Crystal  Symmetry  Theory  Remark  net magnetization [μ_B/atom]
NaLa₂Lu₃  P-3m1, #164  r²SCAN  -  0.00
Ti₄Nb₂CdB₁₀O₂  P-6m2, #187  r²SCAN  -  0.00
NaAgGa₂O₄  P2₁, #4  HSE06  -  0.00
Ba₃LaAl₈  Pmma, #51  r²SCAN  the magnetic order is undecided  0.07
CuHg  P4/nmm, #129  r²SCAN  -  0.00
Ba₄P₂S  I-42d, #122  r²SCAN  -  0.00
IrSi₅P₃  P1, #1  r²SCAN  -  0.00
Ni₃Ga₂Ge  P6/mmm, #191  r²SCAN  -  0.00
Ca₅LaGe₃  P3m1, #156  PBEsol  -  0.00
Pt₅Cd₃  P4/mmm, #123  r²SCAN  -  0.00
Li₂Ni₂B  P4/mbm, #127  PBEsol  -  0.00
PdHf₁₈Sn₅O₄₈  C2, #5  r²SCAN  -  0.00
In₅As₃Te₂  P3m1, #156  r2SCAN+rVV10  -  0.00
TcSn16Ge8Si7  P-4  r²SCAN  -  0.00
Co₃₂Si₁₅B  Pm, #6  r²SCAN  -  0.54
La₃SmNi₄  Pmm2, #25  r²SCAN  4f moments left out  0.00
Cd₂SF₂  Cc, #9  r2SCAN+D4  -  0.00
LiMgInTe3  P1  HSEsol  -  0.00
BaCdSiTe₄  I222, #23  r2SCAN+rVV10  -  0.00
Zr17MoO18  P-62m  r²SCAN  -  0.00
K₂PbSnBr₂Cl₄  P2₁/c, #14  r2SCAN+rVV10  -  0.00
MgBeSe₂  Pna2₁, #33  r²SCAN  -  0.00
LiFeO₂ (lithium iron(III) oxide)  P6₃mc, #186  HSE06  -  0.00
Nb₂O₅ (niobium(V) oxide)  C2, #5  r²SCAN  -  0.00
Ti₁₈Al₅Ge₇N₉  Cm, #8  r²SCAN  -  0.00
BeCo₂O₄  Pnma, #62  HSE06  -  0.00
TaW₃Ir₄Pt₄  C2/m, #12  r²SCAN  -  0.00
Zn₄FeAlO₇  P2/m, #10  r2SCAN+U  -  0.00
Ni₃IrGe₄  Pm, #6  r2SCAN+rVV10  -  0.00
AlTi9N12  C2/m  r²SCAN  -  0.00
Ni16CuSn3GePTeSe  I4mm  r²SCAN  -  0.00
TaS₂ (tantalum(IV) sulfide)  Pmma, #51  r2SCAN+rVV10  -  0.00